C22H30O4S2Si2 [P-1] | r²SCAN+rVV10 | C24 1.2 GPa | C25 -2.3 GPa | C26 -7.6 GPa | C34 0.5 GPa | C35 1.1 GPa | C36 -1.2 GPa
SrCa2RhO6 [P21/c] | DFT-r2SCAN | C46 -2.3 GPa
Li2S (lithium sulphide) [Pnma] | DFT-r2SCAN | C44 6.5 GPa | C55 31.8 GPa | C66 25.1 GPa
Ba2PdAl2 [R-3m] | DFT-r2SCAN (remark: elastically unstable) | C11 84.4 GPa | C12 28.8 GPa | C13 0.6 GPa | C33 28.7 GPa | C44 -2.3 GPa | C14 -0.7 GPa
La2AgAu4Ga3 [P-4m2] | DFT-r2SCAN | C11 121 GPa | C12 73.8 GPa | C13 91.5 GPa | C33 124 GPa | C44 22.1 GPa | C66 10.3 GPa
NbRhZn [P-62m] | DFT-r2SCAN | C11 312 GPa | C12 170 GPa | C13 140 GPa | C33 268 GPa | C44 47.2 GPa
La2Mo3O12 [C2/c] | DFT-r2SCAN | C11 133 GPa | C12 38.9 GPa | C13 42.9 GPa | C22 72.5 GPa | C23 35.8 GPa | C33 114 GPa
Ca2PtRuO6 [C2/m] | DFT-r2SCAN | C11 276 GPa | C12 110 GPa | C13 180 GPa | C22 273 GPa | C23 150 GPa | C33 275 GPa
Ni3Sn [Pmmn] | DFT-r2SCAN | C11 308 GPa | C12 121 GPa | C13 140 GPa | C22 287 GPa | C23 152 GPa | C33 268 GPa
InAl2Sb3 [Cc] | r²SCAN+rVV10 | C44 25.5 GPa | C55 25.2 GPa | C66 31.2 GPa | C15 8.2 GPa | C25 -8.2 GPa | C35 0.0 GPa
BaCuScSe3 [Cmcm] | DFT-r2SCAN | C11 114 GPa | C12 36.5 GPa | C13 23.9 GPa | C22 83.4 GPa | C23 32.0 GPa | C33 115 GPa
MgTe (magnesium telluride) [R3m] | r²SCAN+rVV10 | C11 57.1 GPa | C12 31.9 GPa | C13 26.5 GPa | C33 62.8 GPa | C44 11.2 GPa | C14 1.7 GPa
Gd2TeO6 [P212121] | DFT-r2SCAN | C44 56.6 GPa | C55 62.4 GPa | C66 71.8 GPa
LiCa2CuN2 [P4_2/mnm] | DFT-r2SCAN | C11 144 GPa | C12 80.9 GPa | C13 40.3 GPa | C33 137 GPa | C44 37.1 GPa | C66 77.1 GPa
Pb2HgF6 [Immm] | DFT-r2SCAN | C44 9.0 GPa | C55 25.4 GPa | C66 11.4 GPa
C32H20N4 [P-1] | r²SCAN+rVV10 | C44 6.2 GPa | C55 11.2 GPa | C66 5.1 GPa | C14 2.8 GPa | C15 -8.5 GPa | C16 1.7 GPa
Sr2CoRuO6 [C2/m] | r²SCAN+U | C11 237 GPa | C12 118 GPa | C13 95.2 GPa | C22 243 GPa | C23 122 GPa | C33 334 GPa
Y3Pd2Cu [P21/m] | DFT-r2SCAN | C11 117 GPa | C12 75.7 GPa | C13 62.4 GPa | C22 117 GPa | C23 67.6 GPa | C33 102 GPa
Sc4Ni2CuZn [R-3m] | DFT-r2SCAN | C11 160 GPa | C12 75.3 GPa | C13 72.1 GPa | C33 163 GPa | C44 40.8 GPa | C14 -3.0 GPa
V4GaSnN2 [P-6m2] | DFT-r2SCAN | C11 191 GPa | C12 78.4 GPa | C13 80.7 GPa | C33 247 GPa | C44 81.4 GPa
Mg2Pd4InSb [R-3m] | DFT-r2SCAN | C11 187 GPa | C12 94.3 GPa | C13 79.2 GPa | C33 204 GPa | C44 28.5 GPa | C14 -22.6 GPa
Ti5Ru4Cu [P4/mmm] | DFT-r2SCAN | C11 385 GPa | C12 119 GPa | C13 138 GPa | C33 302 GPa | C44 88.7 GPa | C66 86.1 GPa
Cd2Sn2Sb3As [C2] | r²SCAN+rVV10 | C46 0.0 GPa
ZrPd2Pt8 [C2/m] | DFT-r2SCAN | C46 0.8 GPa
La4Fe3Al16 [P4/mmm] | DFT-r2SCAN | C11 153 GPa | C12 42.7 GPa | C13 32.4 GPa | C33 164 GPa | C44 56.7 GPa | C66 70.1 GPa
BaZn2 [C2/c] | DFT-r2SCAN | C46 0.3 GPa
KDyMo2O8 [Pbcn] | DFT-r2SCAN | C11 108 GPa | C12 21.2 GPa | C13 29.2 GPa | C22 33.5 GPa | C23 24.6 GPa | C33 73.7 GPa
Hf2ZrIrN [Cmcm] | DFT-r2SCAN | C11 270 GPa | C12 156 GPa | C13 137 GPa | C22 288 GPa | C23 135 GPa | C33 331 GPa
C12H8CoN2O6 [C2/c] | r²SCAN+rVV10 | C44 11.1 GPa | C55 15.5 GPa | C66 6.2 GPa | C15 -5.9 GPa | C25 5.8 GPa | C35 -5.2 GPa
CaYAgS3 [C2/m] | DFT-r2SCAN | C11 107 GPa | C12 33.7 GPa | C13 51.5 GPa | C22 123 GPa | C23 41.6 GPa | C33 109 GPa
La2PdSi2 [C2/m] | DFT-r2SCAN | C44 41.1 GPa | C55 38.4 GPa | C66 30.5 GPa | C15 -4.8 GPa | C25 -7.7 GPa | C35 -22.7 GPa
Rb3CoO2 [Pnma] | DFT-r2SCAN | C11 40.0 GPa | C12 20.2 GPa | C13 20.4 GPa | C22 33.8 GPa | C23 19.8 GPa | C33 35.3 GPa